## a-In–Ga–Zn–O with cation ratio In:Ga:Zn = 2:1:1, O atom (neighbours In at 2.08 Å (which has 5 O), In at 2.16 Å (6 O), In at 2.19 Å (6 O); 2.93 Å from the defect) at an O vacancy holding one H (charge -1; as H on metal; the missing O was bonded to 1 In and 2 Ga; nearest metals Ga at 1.8 Å, In at 2.1 Å, Ga at 2.7 Å, In at 3.2 Å and Zn at 3.3 Å)
HSE06 ΔSCF on r2SCAN geometries results
remark: not checked against measurements; a learned potential made the glass; it may ionize in a larger cell; metals trap two of the electrons, and in HSE06 such forms are almost never as stable as charge +1; includes a lasting rearrangement of the glass; without the cell's charged background, about 0.2 eV higher per unit of positive charge
oxygen 1s core-level binding energy minus its mean value in the film without defects: -0.91 eV

## the reaction Co(CH2CHCH2)(CO)* → Co(CH2CHCH2)* + CO* on Al/Co-terminated CoAl(110)
harmonic transition-state theory on optB88-vdW//rev-vdW-DF2 results
remark: the same calculation in rev-vdW-DF2 missed its lab check on barriers; the program warned about an electronic state
log10(kf/s⁻¹) at 200 °C: 10.5
log10(kf/s⁻¹) at 300 °C: 11.0
log10(kf/s⁻¹) at 400 °C: 11.4
lg(k_rev/s⁻¹) at 300 °C, site-normalised, unit coverages: 5.3

## Ta2Se (P4/nmm), r2SCAN structure
r2SCAN + Boltzmann transport with a constant mean free path results
remark: this method missed its lab check; without dispersion, so weakly bound layers or chains may lie too far apart; the mean Hall coefficient's sign depends on the scattering that is assumed; so anisotropic that a polycrystal's value can lie far from the mean
295 K ordinary Hall coeff. (low field, B along a, − for electrons, + for holes): -5.47 ×10⁻¹⁰ m³/C
ordinary weak-field Hall coefficient at 295 K with the field along the c axis (negative for electron-like carriers): -0.895 ×10⁻¹⁰ m³/C
low-field ordinary Hall constant at 295 K, averaged over field directions (positive if hole-like): -3.95 ×10⁻¹⁰ m³/C

## InGaZnO4 (amorphous, low density, 5.53 g/cm³), Zn atom (bonded to 4 O; 2.78 Å from the defect) at an O vacancy (charge +2; the missing O was bonded to 1 In, 1 Ga and 1 Zn; nearest metals Ga at 1.8 Å, Zn at 1.8 Å, In at 2.2 Å, Zn at 2.8 Å and Zn at 3.3 Å)
r2SCAN results
remark: such values missed their lab check; a learned potential made the glass
⁶⁷Zn quadrupolar coupling constant C_Q: -26.4 MHz
quadrupolar asymmetry: 0.76

## m-HfO2, Ru interstitial (Ru_i), at the global minimum of its migration energy profile
PBEsol results
remark: not checked against measurements
defect relaxation volume in charge state +1 at EF = E_VBM: 9.5 Å³
relaxation volume at charge +1, Fermi level at the bottom of the conduction band: 11.0 Å³

## fluorinated (111) facet of bixbyite-structured In2O3 carrying 3.4 bridging fluorine atoms per square nanometer, after taking up 3.4 HF per square nanometer, lateral cell area of 1.78 nm²
rev-vdW-DF2//r2SCAN+rVV10 results
remark: a rebuilt layer, which a real surface needn't reach
change in the vacuum level from the unmodified surface, with potentials aligned deep in the slab: 0.15 eV

## dissociative electron capture by gaseous YCl3 to give YCl2⁻ and atomic chlorine
r2SCAN-D4//ωB97X-D3(BJ) results
remark: not checked against measurements
thermochemical reaction threshold ΔE(0 K): 4.13 eV

## zinc-blende AlP, Mo dopant on an Al site (Mo_Al), charge state +1, 2 unpaired electrons
r2SCAN results
direction-independent on-site spring constant k of molybdenum: 16.0 eV/Å²